- Mg3MnTe4 in P-4m2: r2SCAN+rVV10 density 4.04 g/cc, E_compound − E_competing phases 10 meV/atom, E_coh per atom 3.27 eV per atom